First-principles data

Q: What does r2SCAN+rVV10 and r2SCAN give for WMo3Se4S4 (space group P3m1)?
A: The elastic constant C11 is 214 GPa, the elastic constant C12 is 52.2 GPa, the elastic constant C13 is 10.9 GPa, the elastic constant C33 is 48.2 GPa, the elastic constant C44 is 15.5 GPa and the elastic constant C14 is 0.0 GPa.

Task: estimate the r2SCAN result for PdCaSeO6 (space group P312).
Answer: elastic constant C11 272 GPa, elastic constant C12 124 GPa, elastic constant C13 65.2 GPa, elastic constant C33 135 GPa, elastic constant C44 49.7 GPa and elastic constant C15 -12.2 GPa

Q: What does r2SCAN+U+rVV10 and HSE06 give for lepidocrocite (iron oxyhydroxide) (space group Cmc2_1)?
A: The elastic constant C44 is 71.6 GPa, the elastic constant C55 is 73.6 GPa and the elastic constant C66 is 18.0 GPa.

Q: What does r2SCAN give for IrAsTe (space group P2_13)?
A: The elastic constant C11 is 326 GPa, the elastic constant C12 is 65.4 GPa and the elastic constant C44 is 86.7 GPa.

Q: What does r2SCAN+U and HSE06 give for Co4B6O13 (space group I-43m)?
A: The elastic constant C11 is 309 GPa, the elastic constant C12 is 142 GPa and the elastic constant C44 is 101 GPa.

Task: estimate the r2SCAN result for lithium barium orthosilicate (Li2BaSiO4) (space group P6_3cm).
Answer: elastic constant C11 139 GPa, elastic constant C12 58.7 GPa, elastic constant C13 57.3 GPa, elastic constant C33 116 GPa and elastic constant C44 48.2 GPa

Q: What does r2SCAN give for NiGeS (space group Pca2_1)?
A: The elastic constant C11 is 273 GPa, the elastic constant C12 is 53.2 GPa, the elastic constant C13 is 51.4 GPa, the elastic constant C22 is 280 GPa, the elastic constant C23 is 44.4 GPa and the elastic constant C33 is 280 GPa.

Q: What does r2SCAN give for ordered Mg0.5Zn0.5S (space group Cm)?
A: The elastic constant C44 is 32.4 GPa, the elastic constant C55 is 28.7 GPa, the elastic constant C66 is 19.3 GPa, the elastic constant C15 is 3.7 GPa, the elastic constant C25 is 9.1 GPa and the elastic constant C35 is -12.3 GPa.